| Compound | Symmetry | Case | Method | Result | experiment |
|---|---|---|---|---|---|
| CaTaNb2O6 | Amm2 | -4.5% biaxial strain in the (100) plane, other dimensions held | DFT-PBE | density of states within about 0.2 eV of the Fermi energy 0.414 states/eV per atom | - |
| SnCSi2O8 | C2 | P = 4 GPa | SevenNet-l3i5 (machine-learned potential) | atomic volume 11.6 Å³ per atom | - |
| Pb3Mg2S3Se2 | R3m | - | PET-OMat-S (machine-learned potential) | lowest ω_opt(Γ) (< 0 if imaginary) 34.56 1/cm | - |
| TiCuBi | P63/mmc | - | DFT-r2SCAN | density of states within about 0.2 eV of the Fermi energy 0.567 states/eV per atom; spin polarization near the Fermi level 43.46 %; maximum local spin moment 0.977 μB | - |
| WSeTe | - | sheet, +1% uniaxial strain along a shortest lattice vector | DFT-PBE | calculated min. direct gap 1.385 eV | - |
| zinc blende molybdenum mononitride | - | - | PBE+D3(BJ) | ρ 7.452 g/cc; mean nearest-neighbour distance 1.996 angstrom; cell length a 4.611 angstrom; shortest Mo–X distance (X any atom) 1.996 angstrom | MoN (phase not stated): density = 9180 kg/m³ |
| HfS2 (hafnium disulphide) | - | free-standing 2D crystal | WC | E_vac − E_CBM 5.19 eV | - |
| AlBN2 | P3m1 | P = 4 GPa | PET-OMat-S+D3(BJ) (machine-learned potential) | atomic volume 8.1 Å³ per atom | - |